Computed values

La2Ni2I (P-6m2) by DFT-PBEsol => density of states within about 0.2 eV of the Fermi energy 0.956 states/eV per atom, unscreened plasma energy averaged over polarisation directions 2.446 eV, ab-plane unscreened plasma frequency 2.779 eV, ωp ∥ c 1.581 eV, orientationally averaged ρλ figure of merit 21.93 10⁻¹⁶ Ω m², bulk resistivity × MFP, basal plane 17.17 10⁻¹⁶ Ω m²
ScPtCoIn (F-43m) by DFT-HSE06 => density of states within about 0.2 eV of the Fermi energy 0.305 states/eV per atom, spin polarisation in the vicinity of the Fermi level 17.21 %, GH 62.39 GPa, E_Hill 161.0 GPa, elastic constant C11 177.6 GPa, elastic constant C12 103.5 GPa
alpha-Ta2C by DFT-PBEsol => density of states within about 0.2 eV of the Fermi energy 0.237 states/eV per atom, Fermi velocity averaged over the Fermi surface 4.457 10⁵ m/s, unscreened plasma energy averaged over polarisation directions 3.588 eV, ab-plane unscreened plasma frequency 3.457 eV, ωp ∥ c 3.838 eV, orientationally averaged ρλ figure of merit 22.70 10⁻¹⁶ Ω m²
SrAg2Ge2 (I4/mmm), at the lattice parameters of SrNi2Ge2 by DFT-r2SCAN => density of states within about 0.2 eV of the Fermi energy 0.236 states/eV per atom, unscreened plasma energy averaged over polarisation directions 5.745 eV, ab-plane unscreened plasma frequency 5.442 eV, ωp ∥ c 6.307 eV, orientationally averaged ρλ figure of merit 14.76 10⁻¹⁶ Ω m², bulk resistivity × MFP, basal plane 16.48 10⁻¹⁶ Ω m²
Ca2CuAl3 (R-3m) by DFT-PBEsol => density of states within about 0.2 eV of the Fermi energy 0.509 states/eV per atom, GH 46.19 GPa, E_Hill 111.5 GPa, elastic constant C11 128.9 GPa, elastic constant C12 33.60 GPa, elastic constant C13 29.02 GPa
VTa2 (P-3m1), at the lattice parameters of VMo2 by LDA+SOC => density of states within about 0.2 eV of the Fermi energy 1.370 states/eV per atom, Fermi velocity averaged over the Fermi surface 3.256 10⁵ m/s
ordered HgS0.75Se0.25 (I4/mmm) by r2SCAN+SOC => density of states within about 0.2 eV of the Fermi energy 0.434 states/eV per atom
Zr4Au (I4/mmm) by DFT-HSE06 => density of states within about 0.2 eV of the Fermi energy 0.783 states/eV per atom
WNi4Al3 (I4/mmm) by PBEsol+SOC => density of states within about 0.2 eV of the Fermi energy 0.525 states/eV per atom
SrRu3Ga2 (P6/mmm) by SCAN+rVV10 => density of states within about 0.2 eV of the Fermi energy 0.588 states/eV per atom, spin polarisation in the vicinity of the Fermi level -32.57 %, maximum atom-resolved spin moment 0.942 μB
Nb3Al2 (P4/mbm) by HISS => density of states within about 0.2 eV of the Fermi energy 0.263 states/eV per atom, GH 119.1 GPa, E_Hill 293.0 GPa, elastic constant C11 331.6 GPa, elastic constant C12 106.5 GPa, elastic constant C13 117.8 GPa
YAuAgAl (F-43m) by DFT-HSE06 => density of states within about 0.2 eV of the Fermi energy 0.310 states/eV per atom, Fermi velocity averaged over the Fermi surface 8.147 10⁵ m/s
W4MoC4 (I4/m) by LDA+SOC => density of states within about 0.2 eV of the Fermi energy 0.555 states/eV per atom
Nb5Pb (Cmmm) by DFT-r2SCAN => density of states within about 0.2 eV of the Fermi energy 0.794 states/eV per atom
LiSi (P3m1) by vdW-DF-cx => density of states within about 0.2 eV of the Fermi energy 0.130 states/eV per atom
Nb2CdC (P6_3/mmc) by rSCAN => density of states within about 0.2 eV of the Fermi energy 0.396 states/eV per atom